Simulation summary

Within r²SCAN, a silicon vacancy neighboring a substitutional sulfur impurity at the carbon site in 4H-silicon carbide (on a hexagonal C lattice site and a quasi-cubic Si lattice site, total spin moment 1 μB in the -1 charge state and 0 μB in the -2 charge state) (remark: this method missed its lab check) is found to have a (-1/-2) level relative to the valence band maximum of 1.88 eV and a (-1/-2) level's depth below the conduction band minimum of 0.73 eV.
Within r²SCAN with HSE06 band edges, a substitutional silver impurity at the yttrium site in rhombohedral yttrium oxyfluoride (remark: less sure for a partly filled d or f shell; the carriers may be the host's own; a charge may not be stable; the host's gap may be too narrow) is found to have a (+2/0) level relative to the valence band maximum of 1.11 eV and a (+2/0) level's depth below the conduction band minimum of 5.53 eV.
A substitutional lithium impurity at the germanium site in rutile germanium dioxide was studied in HSE06 (remark: the host's gap may be too narrow), where its (+1/0) level relative to the valence band maximum equals 0.43 eV, its (+1/0) level's depth below the conduction band minimum equals 3.34 eV, its (-2/-3) level relative to the valence band maximum equals 1.43 eV and its (-2/-3) level's depth below the conduction band minimum equals 2.35 eV.
An interstitial phosphorus atom in silicon carbodiimide nitride (Aea2) was studied in HSE06 (remark: a lower state may be missing; the host's gap may be too narrow; this method missed its lab check), where its (+3/+1) level relative to the valence band maximum equals 0.92 eV, its (+3/+1) level's depth below the conduction band minimum equals 4.87 eV, its (+1/0) level relative to the valence band maximum equals 2.28 eV, its (+1/0) level's depth below the conduction band minimum equals 3.50 eV, its (0/-1) level relative to the valence band maximum equals 2.74 eV and its (0/-1) level's depth below the conduction band minimum equals 3.04 eV.
a-SiOC with 9% C and no H, with a single Rh interstitial (average of the lowest-energy sites of the cells) was studied in PBEsol on r²SCAN geometries (remark: not checked against measurements; the glass is a bond-switching model; this method may prefer other sites), where its (+1/0) level relative to the valence band maximum equals 1.66 eV.
Sr on W's site in WO3 (P21/c) was studied in r²SCAN with HSE06 band edges (remark: the host's gap is unsure; the carriers probably lie mostly on the host's atoms), where its (+4/+2) level relative to the valence band maximum equals 0.86 eV, its (+4/+2) level's depth below the conduction band minimum equals 2.25 eV, its (+2/0) level relative to the valence band maximum equals 1.37 eV, its (+2/0) level's depth below the conduction band minimum equals 1.74 eV, its (0/-2) level relative to the valence band maximum equals 1.58 eV and its (0/-2) level's depth below the conduction band minimum equals 1.52 eV.
An antimony-on-gallium antisite defect in zinc blende gallium antimonide (F4̄3m) (total magnetic moment 0 μB for q = +2 and 1 μB for q = +1) was studied in HSE06, where its (+2/+1) level relative to the valence band maximum equals 0.37 eV and its (+2/+1) level's depth below the conduction band minimum equals 0.40 eV.
Within HSE06, B on Si's site next to interstitial Cu in alpha-quartz SiO2 (P3221) (net spin 0 μB at charge 0 and 1 μB at charge -1) (remark: one charge is never the lowest (negative U)) is found to have a (0/-1) level relative to the valence band maximum of 7.15 eV and a (0/-1) level's depth below the conduction band minimum of 0.67 eV.
A substitutional osmium impurity at the tin site in rutile tin dioxide (total magnetic moment 3 μB for q = +1 and 2 μB for q = 0) was studied in r²SCAN (remark: this method missed its lab check), where its (+1/0) level relative to the valence band maximum equals 1.45 eV and its (+1/0) level's depth below the conduction band minimum equals 0.33 eV.
Bi on Si's site in Si2N2O (Cmc21) (net spin 1 μB at charge 0 and 0 μB at charge -1) was studied in r²SCAN (remark: this method missed its lab check), where its (0/-1) level relative to the valence band maximum equals 1.87 eV and its (0/-1) level's depth below the conduction band minimum equals 3.75 eV.
Within r²SCAN, an interstitial copper atom neighboring a substitutional tin impurity at the hafnium site in monoclinic hafnium oxide (P2₁/c) (ground-state configuration in each charge state) (remark: not checked against measurements) is found to have a (+1/-1) level relative to the valence band maximum of 3.40 eV, a pressure coefficient of the (+1/-1) charge transition level with respect to the valence band edge of 39 meV/GPa and a rate of change with pressure of EC − ET for the (+1/-1) level of -34 meV/GPa.
N adatom on free-standing monolayer GaS was studied in HSE06 (remark: the same atoms are lower as another defect; such values missed their lab check), where its (+1/0) level relative to the valence band maximum equals 0.31 eV, its (+1/0) level's depth below the conduction band minimum equals 2.92 eV, its (+1/0) charge transition level relative to the vacuum level equals -6.46 eV, its (0/-1) level relative to the valence band maximum equals 2.21 eV, its (0/-1) level's depth below the conduction band minimum equals 1.03 eV and its (0/-1) charge transition level relative to the vacuum level equals -4.57 eV.
Within DD-PBE0 on r²SCAN geometries, an extra Co atom in amorphous GeSe (mean over cells' lowest sites) (remark: not checked against measurements; a learned potential made the glass; an electronic state is unsure; charge or spin leaves the guest in some cells) is found to have a (+1/0) level relative to the valence band maximum of 0.49 eV.
Within HSE06, interstitial Ta in InAl3P4 (P-43m) (an ordered alloy) (remark: a lower state may be missing; spin-orbit coupling matters here, and is left out; less sure for a partly filled d or f shell; a charge may not be stable; the host's gap may be too narrow; this method missed its lab check) is found to have a (+4/+2) level relative to the valence band maximum of 0.16 eV, a (+4/+2) level's depth below the conduction band minimum of 2.24 eV, a (0/-1) level relative to the valence band maximum of 2.31 eV and a (0/-1) level's depth below the conduction band minimum of 0.09 eV.
Within HISS, an oxygen vacancy neighboring a substitutional gallium impurity at the zinc site in B4 zinc oxide (N↑ − N↓ equivalent to 0 μB at q = +3 and 1 μB at q = +2, higher-lying local minimum at q = +3) (remark: one charge is never the lowest (negative U); the pair isn't bound at some charges; this method missed its lab check) is found to have a (+3/+2) level relative to the valence band maximum of 1.74 eV and a (+3/+2) level's depth below the conduction band minimum of 1.72 eV.
Within HSE06, Si on S's site in 1T-HfS2 (P-3m1) (remark: a charge may not be stable) is found to have a (0/-1) level relative to the valence band maximum of 1.49 eV, a (0/-1) level's depth below the conduction band minimum of 0.37 eV, a (-1/-2) level relative to the valence band maximum of 1.70 eV and a (-1/-2) level's depth below the conduction band minimum of 0.16 eV.
an extra Sn atom in hydrogenated amorphous silicon carbide (SiC:H) with 42% H (mean over cells' lowest sites) was studied in r²SCAN (remark: not checked against measurements; the glass is a bond-switching model), where its (+1/0) level relative to the valence band maximum equals 0.24 eV.
Within r²SCAN with HSE06 band edges, interstitial Mo in Al8SbAs7 (F-43m) (an ordered alloy) (remark: a lower state may be missing; less sure for a partly filled d or f shell; a charge may not be stable) is found to have a (+2/+1) level relative to the valence band maximum of 0.29 eV and a (+2/+1) level's depth below the conduction band minimum of 1.36 eV.
A substitutional titanium impurity at the silicon site neighboring a substitutional carbon impurity at the silicon site in beta-silicon nitride (P6₃/m) (N↑ − N↓ equivalent to 1 μB at q = +1 and 0 μB at q = 0, higher-lying local minimum at q = +1) was studied in HISS (remark: this method missed its lab check), where its (+1/0) level relative to the valence band maximum equals 0.50 eV and its (+1/0) level's depth below the conduction band minimum equals 6.13 eV.
A fluorine vacancy neighboring a fluorine vacancy in α-calcium fluoride (ground-state configuration in each charge state) was studied in HSE06 (remark: a doubtful electronic state; not checked against measurements), where its (0/-1) level relative to the valence band maximum equals 8.55 eV, its pressure coefficient of the (0/-1) charge transition level with respect to the valence band edge equals 43 meV/GPa and its rate of change with pressure of EC − ET for the (0/-1) level equals 33 meV/GPa.
Within r²SCAN, Hf on Ga's site next to interstitial O in β-Ga2O3 (C2/m) (in its lowest form at each charge) (remark: the pair may not be bound; not checked against measurements) is found to have a (+2/+1) level relative to the valence band maximum of 0.02 eV, a pressure coefficient of the (+2/+1) charge transition level with respect to the valence band edge of -3 meV/GPa and a rate of change with pressure of EC − ET for the (+2/+1) level of 48 meV/GPa.
An oxygen vacancy neighboring a substitutional magnesium impurity at the hafnium site in HZO (Pc) (at an O site coordinated by 2 Hf and 1 Zr (mean distance 2.11 Å), magnetic moment 1 μB in charge state +1 and 0 μB in charge state 0) was studied in DD-r²SCAN (remark: one charge is never the lowest (negative U); the host itself traps this carrier about as well), where its (+1/0) level relative to the valence band maximum equals 1.14 eV and its (+1/0) level's depth below the conduction band minimum equals 5.19 eV.
Within r²SCAN, an interstitial iron atom in zinc blende gallium arsenide (F4̄3m) (N↑ − N↓ equivalent to 4 μB at q = +2 and 3 μB at q = +1, higher-lying local minimum at q = +1) (remark: this method missed its lab check) is found to have a (+2/+1) level relative to the valence band maximum of 0.16 eV and a (+2/+1) level's depth below the conduction band minimum of 0.80 eV.
N on O's site in cubic La2O3 (Ia-3) was studied in r²SCAN with HSE06 band edges (remark: r2SCAN misplaces the host's 4f levels; the host's gap may be too narrow; this method missed its lab check), where its (+2/0) level relative to the valence band maximum equals 1.71 eV, its (+2/0) level's depth below the conduction band minimum equals 3.21 eV, its (0/-1) level relative to the valence band maximum equals 2.20 eV and its (0/-1) level's depth below the conduction band minimum equals 2.73 eV.
Within HSE06, Pt on Al's site in zinc-blende AlP (F-43m) (remark: spin-orbit coupling matters here, and is left out; less sure for a partly filled d or f shell; a charge may not be stable) is found to have a (-1/-2) level relative to the valence band maximum of 2.13 eV and a (-1/-2) level's depth below the conduction band minimum of 0.16 eV.
Within r²SCAN, a substitutional antimony impurity at the hafnium site in hafnon (hafnium silicate) (total magnetic moment 0 μB for q = -3 and 1 μB for q = -4) (remark: one charge is never the lowest (negative U); this method missed its lab check) is found to have a (-3/-4) level relative to the valence band maximum of 5.83 eV and a (-3/-4) level's depth below the conduction band minimum of 0.16 eV.
A substitutional tungsten impurity at the zinc site in magnesium zinc selenide MgZn₇Se₈ (F4̄3m) (atomically ordered alloy, substitution at the 4b Wyckoff site, 4 neighbouring Se atoms, average site–Se distance 2.47 Å) was studied in HSE06 (remark: spin-orbit coupling matters here, and is left out; less sure for a partly filled d or f shell; the host's gap may be too narrow), where its (+2/+1) level relative to the valence band maximum equals 1.27 eV, its (+2/+1) level's depth below the conduction band minimum equals 1.22 eV, its (+1/0) level relative to the valence band maximum equals 1.87 eV and its (+1/0) level's depth below the conduction band minimum equals 0.62 eV.
Within HSE06 + a hydrogenic model with r²SCAN's band mass, an interstitial potassium atom in Al₂SbAs (P4̄m2) (atomically ordered alloy) (remark: a lower state may be missing; spin-orbit coupling matters here, and is left out; this method missed its lab check) is found to have a (+1/0) level relative to the valence band maximum of 1.32 eV and a (+1/0) level's depth below the conduction band minimum of 0.02 eV.
Within dielectric-dependent range-separated hybrid r²SCAN, 1T-SnSe₂ (monolayer, free-standing), defect: N adatom (remark: depends on the cell's size; the same atoms are lower as another defect; such values missed their lab check) is found to have a (0/-1) level relative to the valence band maximum of 1.81 eV, a (0/-1) level's depth below the conduction band minimum of 0.55 eV and a (0/-1) charge transition level relative to the vacuum level of -5.23 eV.
Within HISS, C on S's site in 2H-WS2 (P63/mmc) (net spin 0 μB at charge 0 and 1 μB at charge -1) (remark: this method missed its lab check) is found to have a (0/-1) level relative to the valence band maximum of 0.44 eV and a (0/-1) level's depth below the conduction band minimum of 1.20 eV.
Within HSE06, Y on Ti's site in cubic SrTiO3 (Pm-3m) (remark: the host's gap is unsure; not checked against measurements) is found to have a (+1/-1) level relative to the valence band maximum of 0.61 eV and a (+1/-1) level's depth below the conduction band minimum of 2.72 eV.
Within HSE06, a substitutional magnesium impurity at the aluminum site neighboring a substitutional fluorine impurity at the oxygen site in θ-alumina (C2/m) (ground-state configuration in each charge state) (remark: its two charges lie on unlike sites or axes; not checked against measurements) is found to have a (0/-2) level relative to the valence band maximum of 6.43 eV, a pressure coefficient of the (0/-2) charge transition level with respect to the valence band edge of 14 meV/GPa and a rate of change with pressure of EC − ET for the (0/-2) level of 31 meV/GPa.